Simulation summary

Ti2Zr2MoC5 (R3m) | r2SCAN+D3(BJ) | electronic density of states near the Fermi level (within about 0.4 eV) 0.240 states/eV per atom
TiPd₆In (P4/mmm, tetragonal), substitutional vanadium impurity at the Ti site, site fraction 1/4 | r2SCAN | electronic density of states near the Fermi level (within about 0.4 eV) 0.457 states/eV per atom
NbRuRhAl (P4mm, tetragonal), (110)-oriented surface, t_film = 4.2 Å | r2SCAN+SOC | electronic density of states near the Fermi level (within about 0.2 eV) 0.668 states/eV per atom
Co₂NiAl (I4̄m2, tetragonal), (100)-oriented surface, t_film = 9.1 Å | r2SCAN | magnetic moment 0.8 μB/atom
CsHPtF₆ (C2, monoclinic), substitutional Fe impurity at the Pt site, site fraction 1/4 | PBEsol | substitution energy E_sub -3.0 eV
VMn₂Al₅ (I4/mmm, tetragonal), neutral vanadium vacancy, supercell size: 32 atoms, reference: pure elements | SOGGA (remark: doubtful: it includes the strain energy of another functional's geometry) | defect formation enthalpy ΔHf 1.2 eV
Y₃SnGe₃ (Cmcm, orthorhombic) | PET-MAD-S 1.6 (machine-learned potential) | G_VRH 42.98 GPa | E_Hill 106.0 GPa | highest Γ-point phonon frequency of the simulation cell 207.7 cm⁻¹ | ΔE_mix vs. Cmcm Y₃Ge₄ and Cmcm Y₃Sn₄ -21.36 meV per atom | ν (Hill average) 0.233 | longitudinal sound speed in the polycrystalline material 4.484 km s⁻¹
TiNi₄P₂ (P4₂/mnm, tetragonal) | HSE06 | calculated bandgap 0.0 eV
Y₂IrPt₃Al₄ (P4̄m2, tetragonal), neutral Pt-on-Ir antisite defect, periodic cell with 40 atoms | LDA | electronic density of states near the Fermi level (within about 0.4 eV) 0.560 states/eV per atom
Cu2ICl (P-4m2) | r2SCAN (remark: doubtful: the cell and its end members may not have kept one structure) | ΔE_mix vs. F4̄3m CuI and F4̄3m CuCl 24.61 meV per atom
YScAgCu (P4mm, tetragonal), (110)-oriented surface, t_film = 7.2 Å | vdW-DF-cx | work function Φ 2.8 eV
Zr3Ni4Ge2Si2 (C2/m), neutral H interstitial, 33-atom cell | r2SCAN | electronic density of states near the Fermi level (within about 0.4 eV) 0.381 states/eV per atom
Cu₄SnSb (F4̄3m, cubic), substitutional As impurity at the Sn site, site fraction 1/4 | r2SCAN | lattice parameter a 7.187 angstrom | mean distance between the dopant and its 16 nearest neighbours 2.981 angstrom | ΔV_atom/V_atom -1.069 %
β-molybdenum digermanide (I4/mmm, tetragonal), substitutional Hf impurity at the Mo site, site fraction 1/16 | PET-OMat-S (machine-learned potential) | substitution energy E_sub -0.4 eV
Hf₅MoN₆ (P6̄2m, hexagonal), (101̄0)-oriented surface, t_film = 9.2 Å | HSE06 | calculated bandgap 0.0 eV
Ti₂Si (I4/mcm, tetragonal), (100)-oriented surface, t_film = 15.2 Å | HSE12s | calculated bandgap 0.0 eV
V₃GaN (Cmcm, orthorhombic) | r2SCAN | electronic density of states near the Fermi level (within about 0.4 eV) 0.706 states/eV per atom
AgCu₂Al₄ (I4mm, tetragonal), (100)-oriented surface, t_film = 5.5 Å | PBEsol (remark: doubtful: the cells may differ in a second way, such as a distortion that only some of them made, so their differences needn't come from the stated change) | electronic density of states near the Fermi level (within about 0.2 eV) 0.411 states/eV per atom
MnFe₄ (Fmmm, orthorhombic) | HISS | calculated bandgap 0.0 eV
Ge₃SnPb₄ (Cm, monoclinic) | PBEsol (remark: doubtful: the cell and its end members may not have kept one structure) | ΔE_mix vs. Fmm2 Ge₃Sn₅ and Fmm2 Ge₃Pb₅ 8.697 meV per atom
Hf₆VZn₅ (Cmmm, orthorhombic), (010)-oriented surface, t_film = 6.9 Å | SevenNet-0 (machine-learned potential) | surface formation energy 1.5 J/m^2
β-vanadia (P2₁/m, monoclinic) | rev-vdW-DF2 | calculated bandgap 1.4 eV; vs observed: V2O5 (Pmmn): band gap = 2.23 eV
RhNi₃Al₄ (P4/mmm, tetragonal) | r2SCAN | mean atomic volume 12 Å^3/atom
ZrIr₂ (I4₁/amd, tetragonal), (001)-oriented surface, t_film = 12.3 Å | MGGAC | electronic density of states near the Fermi level (within about 0.2 eV) 0.698 states/eV per atom